DFT results

## zinc-blende GeSi, complex of the silicon vacancy and a substitutional boron impurity at the germanium site, atomically ordered alloy, net magnetization 2 μB/cell (q = -1), 1 μB/cell (q = -2)
DFT-HSE06 results
remark: the spin is unsure; the pair isn't bound at some charges; such barriers missed their lab check, and real ones can be far lower
Marcus capture barrier (electron capture at charge -1): 0.01 eV
Marcus capture barrier (hole capture at charge -2): 0.77 eV

## gas-phase reaction BiH2(OSiMe3) → BiH + SiMe3(OH)
transition-state theory on PBE0-D3(BJ) results
remark: not checked against measurements; the products need a change of spin
log10 of the high-pressure rate constant in s⁻¹ (200 °C): -3.8
log10 of the high-pressure rate constant in s⁻¹ (300 °C): -0.8
log10 of the high-pressure rate constant in s⁻¹ (400 °C): 1.3

## amorphous In-Ga-Zn-O (In:Ga:Zn = 4:1:1), O atom (bonded to 2 In and 2 Ga; 3.00 Å from the defect) at an O vacancy holding one H (charge +1; as H on metal; the missing O was bonded to 2 In and 2 Ga; nearest metals Ga at 1.8 Å, Ga at 2.0 Å, In at 2.3 Å, In at 2.4 Å and Ga at 3.4 Å)
DFT-r2SCAN results
remark: such values missed their lab check; a learned potential made the glass
quadrupole coupling C_Q of ¹⁷O: 1.54 MHz
field-gradient asymmetry η: 0.27

## chlorine segregated at the Ir(111)∥TiN(001) coincidence interface, solute coverage 1 atom per 1.02 nm², 16:11 coincidence cell, 4.3° rotation, TiN strained 3.6% and 0.3%
DFT-PBEsol results
remark: the same calculation in r2SCAN missed its lab check; an idealized interface, with no sites tried inside the TiN
Rice-Wang change in the work of separation per solute atom (negative if embrittling) (solute on the Ir fracture surface): -3.76 eV

## first intermediate in the aqueous cleavage of the Si-Si bond of Si(OH)3-SiH2OH (a cluster model of silicon) by F⁻, 3 further explicit waters, etchant at 1 mol/L, associative path; at this point: adduct
ωB97M-V/SMD//B3LYP-D4 results
Si-Si Wiberg bond order (bond to the leaving group): 0.84
intrinsic atomic orbital charge on the central Si: 1.52 e
intrinsic atomic orbital charge on the leaving Si: 0.71 e
Si-F Wiberg bond order (new bond): 0.41

## the gas-phase ligand exchange MoOCl3 + AlI3 → MoOCl2I + AlClI2
ωB97X-D3(BJ) results
Mo-Cl distance (reacting bond in the first reactant): 2.24 Å
Mo-Cl Mayer bond order (reacting bond in the first reactant): 1.09
Hirshfeld charge on the Mo in the first reactant: 0.76 e
Al-I distance (reacting bond in the second reactant): 2.43 Å
Al-I Mayer bond order (reacting bond in the second reactant): 1.29
Hirshfeld charge on the Al in the second reactant: 0.35 e

## Ta_5 cluster on the bare buckled-dimer Si(100) surface in its p(2×2) cell, most stable cluster geometry obtained, surface reaction not included
rev-vdW-DF2 results
remark: the same calculation in r2SCAN+rVV10 missed its lab check; an atom lies within the surface; a larger cell may hold a lower, longer shape; rests on an intact structure that is metastable against reacting with the surface; a cluster reacted with the surface in this method; the flat form isn't level
energy per atom relative to the bulk metal: 1.16 eV
binding energy per atom against free atoms (positive if bound): 7.10 eV
energy to split into adsorbed clusters of 3 and 2 atoms: 2.06 eV

## gas-phase dissociative electron attachment e⁻ + Hf(OMe)2 → Hf(OMe) + OCH3⁻
PBE0-D3(BJ)//ωB97X-D3(BJ) results
remark: not checked against measurements
thermochemical threshold energy at 0 K: 3.59 eV

## the gas-phase dissociative electron attachment e⁻ + Se(OEt) → Se + OEt⁻
CCSD(T)//ωB97X-D3(BJ) results
remark: not checked against measurements
thermochemical threshold energy at 0 K: 0.73 eV

## pristine Cu(111), Zn atom (in CH3Zn; bonded to C, and to 3 Cu of the surface) of reacted ZnMe2 (split into CH3Zn (on Cu) and CH3 (on Cu)), θ = 1.14 nm⁻²
PBEsol ΔSCF on r2SCAN+rVV10 geometries results
remark: its lab check passed, but had no case like this; its calibration, in a metal, may not carry over; other products may be lower
core-level Zn 2p3/2 binding energy (from the Fermi level, calibrated to one measured line): 1021.27 eV

## gas-phase dissociative ionization e⁻ + ZnEt → Zn + C2H5⁺ + 2 e⁻
B2GP-PLYP-D3(BJ)//ωB97X-D3(BJ) results
remark: not checked against measurements
thermochemical threshold energy at 0 K: 8.51 eV

## an isolated pair of neutral Be and Ge atoms, lowest electronic state found, relative to the separate atoms
scalar-relativistic r2SCAN results
remark: not checked against measurements
interaction energy (0.35 Å apart): 736.4 eV
interaction energy (0.4 Å apart): 536.6 eV
interaction energy (0.45 Å apart): 398.1 eV
interaction energy (0.5 Å apart): 296.9 eV
interaction energy (0.6 Å apart): 167.8 eV
interaction energy (0.7 Å apart): 99.06 eV